When Bi2O3 (β, tetragonal, P-421c) is measured, the band gap is 2.58 eV. With PBE, we obtain for Bi₂O₃ (space group Fd3̄m, #227) a theoretical smallest direct band-gap energy Eg,dir of 2.77 eV.